Simulation summary

At the PBEsol level, wurtzite-structure AlN containing 8.33 at.% zinc and 8.33 at.% titanium relative to total cations ((0001) film, -1% biaxial strain, Al40Zn4Ti4N48 SQS cell, homogeneous polarization switching via the h-BN-like structure) (remark: not checked against measurements) shows an energy barrier to polarisation reversal, ΔEb of 391.4 meV per formula unit, a reaction energy of polarization switching, E_final − E_initial, without dopant rearrangement of 3.5 meV per formula unit and a Ps = ΔP/2 along the c axis of 134.8 μC/cm².
According to transition-state theory on HSE06-D3(BJ)//r²SCAN+rVV10 with a CCSD(T) cluster correction, the reaction N-SiCl3* + NH2 → N-SiCl2(NH2)* + Cl (ligand's substitution by a radical; following N-H* + SiCl4 → N-SiCl3* + HCl; the grafted Si is bonded to one NH of the surface) on β-Si3N4(0001), surface coverage 6.0 NH2 nm⁻² and 6.0 NH nm⁻² (1.50 nm² surface cell) (remark: not checked against measurements; its electronic state is in doubt; the products lie above the transition state) has a log₁₀ of the first-order rate constant for crossing the barrier from the start of the path, in s⁻¹, at 300 °C of 7.3 and a log₁₀ of the first-order rate constant for crossing the barrier from the start of the path, in s⁻¹, at 400 °C of 7.9.
According to LDA, a bilayer of BiTeI (Te-Bi-I from the bottom) in AbC AcB stacking (sites lettered from the bottom, anions in capitals) (remark: not checked against measurements) has a calculated band-gap energy of 1.19 eV.
At the HSE06-D3(BJ)//r²SCAN+rVV10 level, the reaction SiMe3(NHSiMe3) → SiMe3* + NHSiMe3* (dissociative adsorption) on Si(100)-p(2×2), bare, with buckled dimers (1.18 nm² supercell) (remark: its k-points omit Γ, so the gap may be too wide) shows a calculated thin-slab Eg including surface states prior to reaction of 0.80 eV, a vacuum-referenced highest occupied level of the unreacted slab of -5.50 eV, a position of the initial slab's lowest empty electronic state relative to E_vac of -4.70 eV, a calculated electronic gap of the thin slab model with its surface states in the TS structure of 0.87 eV and a calculated thin-slab Eg including surface states in the adsorbed-product state of 0.95 eV.
According to PBEsol ΔSCF on r²SCAN+rVV10 geometries, a surface O atom (bonded to Si, and to Hf of the adsorbate; 0.3 Å below the adsorbate-free surface's top heavy atom) beside the adsorbed product of the step O-HfCl3* + H → O-HfCl2* + HCl (earlier: HfCl4 binds at O-H and loses Cl as HCl) on (101) face of alpha-cristobalite SiO2 carrying 4.9 hydroxyls per square nanometre as single silanols (surface coverage 0.61 nm⁻²) (remark: its lab check passed, but had no case like this; the product may have lower forms) has an O 1s core ionization energy (relative to the vacuum level of the surface with no adsorbate, calibrated using one experimental peak) of 537.00 eV and an O 1s binding energy shift relative to the substrate peak of -0.94 eV.
At the LAK on r²SCAN geometries level, a Zn atom (bonded to 4 O; 3.92 Å from the defect) at an O vacancy holding one H (charge -1; as H on metal; the missing O was bonded to 4 Zn; nearest metals Zn at 1.7 Å, Zn at 2.0 Å, Zn at 2.3 Å, Zn at 2.7 Å and Zn at 3.3 Å) in amorphous Ga-Zn oxide (Ga:Zn = 1:2) (remark: such values missed their lab check; a learned potential made the glass; it may ionize in a larger cell; metals trap two of the electrons, and in HSE06 such forms are almost never as stable as charge +1; includes a lasting rearrangement of the glass) shows a ⁶⁷Zn quadrupolar coupling constant C_Q of -16.8 MHz.
According to ωB97M-V/SMD//B3LYP-D4, the aqueous cleavage of the Ge-O bond of Ge(GeH3)3-OGeH3 (a cluster model of germanium's native oxide) by acid hydrolysis with H3O⁺ (plus 3 explicit H2O, etchant conc. 1 M, proceeding associatively) (remark: this method missed its lab check) has a reactant complex (RC) electronic energy relative to infinitely separated reactants of -55.5 kJ/mol, an adduct-intermediate electronic energy measured from the reactants at infinite separation of -48.3 kJ/mol, an electronic energy of TS2 (Ge-O bond cleavage and H transfer) relative to the separated reactants of -33.4 kJ/mol and a product complex (PC) electronic energy relative to infinitely separated reactants of -52.8 kJ/mol.
At the LC-ωPBE level, silicon dangling bond with two Si neighbors and one O neighbor, near the interface between Si(001) and HfSiO4 (0.6 Å into the Si from interface 2, the lower (001) face of Si against HfSiO4, total charge 0, reaction: Si• + HF → Si-F + H) (remark: one path at one site in one model; an end point may not be fully relaxed; not checked against measurements) shows an E(separated products) − E(separated reactants) of -0.19 eV.